[DFT-r2SCAN] PaMg2Rh3 [Cmmm]: formation energy per atom = -0.78 eV/atom
[DFT-r2SCAN] Sr₃Zn₃Al [Cmcm, #63]: formation energy per atom = -0.24 eV/atom
[HSE06+D3] CdSnI₄ [P2/m, #10]: formation energy per atom = -0.59 eV/atom
[DFT-r2SCAN] YZrPd₆ [P4/mmm, #123]: formation energy per atom = -0.88 eV/atom
[DFT-r2SCAN] AcPd₂Tl [Pmma, #51]: formation energy per atom = -0.71 eV/atom
[DFT-r2SCAN] MnNi₄Zn₃ [I4/mmm, #139]: formation energy per atom = -0.24 eV/atom
[DFT-r2SCAN] CaLa2N [R-3m], no spin: formation energy per atom = -0.73 eV/atom
[DFT-HSE06] TbSbO₄ [P1̄, #2]: formation energy per atom = -2.46 eV/atom